Calculated properties

ωB97X-D3(BJ) gives an intermediate of the gas-phase ligand exchange NbH3Cp2 + AlCl3 → NbH3CpCl + AlCpCl2 (singlet, with both the old and the new bonds) a Nb–C distance (bond broken in the reaction) of 2.85 angstrom, a Mayer bond order for the niobium–carbon bond that undergoes cleavage in the reaction of 0.46, an Al–Cl distance (bond broken in the reaction) of 2.18 angstrom, a Mayer bond order for the aluminum–chlorine bond that undergoes cleavage in the reaction of 0.84, a Nb-Cl internuclear distance for the bond formed in going from reactants to products of 2.57 angstrom and a Nb–Cl Mayer BO (bond made in the reaction) of 0.51. ωB97X-D3(BJ) gives the gas-phase ligand exchange NbCp(CO)4 + AlCl3 → NbCl(CO)4 + AlCpCl2 an internuclear separation of the reacting Nb–C bond in the first reactant of 2.38 angstrom, a Mayer bond index for the Nb-C bond that reacts in the first reactant of 1.92, a Hirshfeld partial charge on the Nb atom of the first reactant of 0.33 e, a separation between the Al and Cl atoms of the second reactant's reacting bond of 2.07 angstrom, a Mayer bond order of the second reactant's reacting aluminum–chlorine bond of 1.27 and a Hirshfeld charge of the aluminum atom in the second reactant of 0.54 e.